Calculated properties

When FrZn3F9 in P6/mmm is calculated with DFT (r2SCAN), the spectral position of the reflectivity minimum is 720 nm and the reflectance at the dip minimum is 34 %.

We ran hybrid DFT (HSE06) on B5 Be6 Fr1 Na2 O15 in C2, no. 5 and found that its calculated Eg is 6.10 eV.

When Fe1 Hf1 Sc2 in Cmcm, no. 63 is calculated with r2SCAN with spin–orbit coupling, the MAE density is 0.64 MJ/m³ and the anisotropy energy E_ani is 0.32 meV per magnetic atom.

When Al4 Co1 In1 in Pmma, no. 51 is calculated with DFT (r2SCAN), the incompressibility is 97 GPa.

When Al1 Cr3 Fe1 Mg1 O8 in P1, no. 1 is calculated with r2SCAN+U, the ratio of bulk modulus to shear modulus is 2.40, the longitudinal wave velocity is 8.13 km/s, the speed of sound (transverse waves) is 4.21 km/s, the Debye sound velocity vD is 4.71 km/s, the Debye temperature (ΘD) is 646 K and the theoretical minimum κL is 2.0 W/(m·K).

We ran DFT (r2SCAN) on Al1 Ba1 Pd2 in Pmmn, no. 59 and found that its absorption cross section per unit volume of a small sphere in water from 400 to 700 nm is 27 μm²/μm³ and its absorption cross section per unit volume of a small sphere in water from 700 to 1350 nm is 4.2 μm²/μm³.

We ran DFT (r2SCAN) on double perovskite Pr₂MgIrO₆ and found that its distance between the nearest iridium and oxygen atoms is 1.99 Å, its distance between the nearest magnesium and oxygen atoms is 2.04 Å and its distance between the nearest praseodymium and oxygen atoms is 2.40 Å.

We ran DFT (r2SCAN) on La1 Zn5 Zr4 in P4/mmm, no. 123 and found that its mean Bader basin volume V_Bader of La is 24.5 Å^3, its mean Bader basin volume V_Bader of Zr is 17.1 Å^3 and its mean Bader basin volume V_Bader of Zn is 20.8 Å^3.

We ran hybrid DFT (HSE06) on C₈H₂₄AlGe₂P in P-1, no. 2 and found that its calculated Eg is 4.93 eV.

When Ti2MoB6 in P6/mmm is calculated with DFT (r2SCAN) (remark: metallic, and in good metals electrons carry most of the heat), the κe at 300 K (Wiedemann–Franz, PBEsol) is 63 W/(m·K), the ratio of bulk modulus to shear modulus is 1.17, the longitudinal wave velocity is 10.4 km/s, the speed of sound (transverse waves) is 6.59 km/s, the Debye sound velocity vD is 7.25 km/s, the Debye temperature (ΘD) is 1056 K and the theoretical minimum κL is 3.1 W/(m·K).

We ran DFT (r2SCAN) on Ag2 Au2 Zn7 in Imm2, no. 44 and found that its real permittivity ε′ at 633 nm is -13 and its dielectric loss factor ε″ at 633 nm wavelength is 24.

When LaIrIn4Ga in P4/mmm is calculated with DFT (r2SCAN), the shear modulus is 44.2 GPa, the Young's modulus E is 111 GPa, the Poisson coefficient is 0.26, the theoretical density is 8.70 g/cm³, the bulk modulus −V(∂P/∂V) is 77.3 GPa and the A^U is 0.11.

We ran DFT (r2SCAN) on Ag1 Nb1 O8 Pa2 in I-4, no. 82 and found that its volume per atom is 13.2 Å³/atom.

We ran DFT (r2SCAN) on C1 Hf2 in P-3m1, no. 164 and found that its distance between the nearest hafnium and carbon atoms is 2.27 Å.

When Cd1 Cl6 Rb1 V1 in C2, no. 5 is calculated with r2SCAN+U+rVV10 shifted to the HSE06 gap, the RI (long-wavelength limit) is 1.71, the electronic contribution to the dielectric constant is 2.93, the refractive index n (λ = 589 nm) is 1.75, the zero-frequency electronic birefringence Δn(0) is 0.027, the 589 nm birefringence is 0.031 and the Abbe number (νd) is 29.

When the 121Sb Mössbauer effect in Er4 Rh7 Sb6 in Im-3m, no. 229 is calculated with DFT (r2SCAN), the antimony isomer shift referenced to InSb is 1.68 mm/s, the nuclear quadrupole coupling constant of antimony is -3.87 mm/s, the EFG Vzz (Sb) is 8.84 ×10²¹ V/m² and the asymmetry parameter η of the Sb EFG tensor is 0.00.

When Al1 Pd2 Zn6 in C2/m, no. 12 is calculated with DFT (r2SCAN), the unscreened intraband plasma energy is 6.57 eV, the minimum unscreened ħω_p over polarizations is 6.23 eV, the lowest plasmon frequency is 13.11 eV, the Q_LSP (−ε′/ε″) at 633 nm is 0.40, the absorptance averaged over the solar spectrum in the opaque limit is 29 % and the daylight transmission at 10 nm thickness is 20 %.

We ran DFT (r2SCAN) on Zr3AuS in Cmcm and found that its mean Bader basin volume V_Bader of Zr is 16.6 Å^3, its mean Bader basin volume V_Bader of Au is 29.9 Å^3 and its mean Bader basin volume V_Bader of S is 21.0 Å^3.

We ran DFT (r2SCAN) on Ga1 Li1 O1 S1 in Pmc2₁, no. 26 and found that its volume per atom is 15.5 Å³/atom.

When Cu12 Ga1 Zn3 in P4/mmm, no. 123 is calculated with DFT (r2SCAN), the imaginary part of the dielectric constant due to interband transitions at 3 eV is 8.6 and the imaginary part of the dielectric constant due to interband transitions at 5 eV is 6.2.

We ran hybrid DFT (HSE06) on Li3 Pa1 S6 Sn2 in C2/m, no. 12 and found that its calculated Eg (direct) is 1.91 eV, its calculated energy gap including spin-orbit interaction is 1.68 eV and its calculated Eg^dir (with SOC) is 1.76 eV.

When Ir3 La4 in R-3m, no. 166 is calculated with DFT (r2SCAN), the volume per atom is 25.9 Å³/atom.

When Sr3SbSe4 in I4/mmm is calculated with r2SCAN+rVV10, the EFG Vzz (Sb) is 40.4 ×10²¹ V/m², the asymmetry parameter η of the Sb EFG tensor is 0.00, the absolute value of eQV_zz/h at the antimony nucleus is 531 MHz and the highest pure quadrupole resonance frequency of antimony is 159 MHz.

When double perovskite Ba₂ErSbO₆ is calculated with DFT (r2SCAN), the distance between the nearest antimony and oxygen atoms is 1.99 Å, the distance between the nearest erbium and oxygen atoms is 2.20 Å and the distance between the nearest barium and oxygen atoms is 2.97 Å.